indium gallium fluoride InGaF4 (#15)
functional: DFT-r2SCAN
E_form: -2.56 eV atom⁻¹

Ru-Rh-Al compound RuRh3Al4 (#47)
functional: DFT-r2SCAN
E_form: -1.10 eV atom⁻¹

BiFeO3 (bismuth ferrite) (#15)
functional: r2SCAN+U
E_form: -1.52 eV atom⁻¹

ErI2Br (#12)
functional: r2SCAN+rVV10
E_form: -1.77 eV atom⁻¹

Mg-Ag-Au compound Mg3Ag2Au (#164)
functional: DFT-r2SCAN
E_form: -0.36 eV atom⁻¹

BaPbHgO2I2 (#8)
functional: r2SCAN+rVV10
E_form: -1.48 eV atom⁻¹

Cr-Pt-Zn compound Cr2Pt9Zn (#123)
functional: DFT-r2SCAN
E_form: -0.36 eV atom⁻¹

Sc-Au-Al compound Sc4AuAl12 (#229)
functional: DFT-r2SCAN
E_form: -0.45 eV atom⁻¹

lanthanum platinum germanide LaPtGe (#187)
functional: DFT-r2SCAN
E_form: -1.18 eV atom⁻¹

RbBa2Bi3O9 (P-3m1)
functional: DFT-r2SCAN
E_form: -1.77 eV atom⁻¹

CsLiThO3 (Cmcm)
functional: DFT-r2SCAN
E_form: -2.88 eV atom⁻¹

Ge7Si9 (#1)
functional: DFT-r2SCAN
E_form: 0.01 eV atom⁻¹

Sc-Au compound Sc5Au3 (#193)
functional: DFT-r2SCAN
E_form: -0.69 eV atom⁻¹

potassium sodium hafnium oxide KNaHfO3 (#15)
functional: DFT-r2SCAN
E_form: -2.74 eV atom⁻¹

Ba2La2Cu2Ti2O11 (#123)
functional: r2SCAN+U
E_form: -2.99 eV atom⁻¹

Sc2RhCuIn4 (Amm2)
functional: DFT-r2SCAN
E_form: -0.49 eV atom⁻¹